DFT results

formula & case & functional & remark & result \\
\hline
Cl-covered Si(001)-2×1 with rebonded SB steps & reaction Ge2H6(g) + Cl* → GeH3* + GeH3Cl(g) (exchange with a surface group; the two bonds swap partners) at a surface Si atom that is rebonded to a step, periodic surface cell, 4.73 nm² & rev-vdW-DF2//r²SCAN+rVV10 & not checked against measurements & E_ads before reaction (negative = bound) -0.30 eV; reaction energy at the most stable site found, from separated reactants to separated products 0.09 eV \\
(101) face of α-cristobalite (SiO2) bearing 4.9 single silanols (≡Si–OH) per square nanometre & reaction O-H* + SiMe3(NHSiMe3) → O-SiMe2(NHSiMe3)* + CH4 (first ligand exchange), slab area 1.63 nm² per cell & HSE06-D3(BJ)//r²SCAN+rVV10 & not checked against measurements & adsorption energy E_ads of the reactant (negative = exothermic) -1.02 eV; energy of the separated products relative to the separated reactants -2.19 eV; ΔE_rxn from separated reactants to products still adsorbed on the surface -2.41 eV; ΔE_des (gaseous product) 0.23 eV \\